Computed values

crystal  space group  system  theory  remark  electron effective mass m* [m_0]
AsHLi2Sr  Cmcm  -  HSE06 hybrid DFT  -  0.73
GeSe  R-3m  two-dimensional crystal, 1L  MVS  -  0.34
SSe7W4  Cm  -  GFN1-xTB (tight binding)  doubtful  0.72
Al3C3Ga  Pm  -  r2SCAN meta-GGA  doubtful  0.28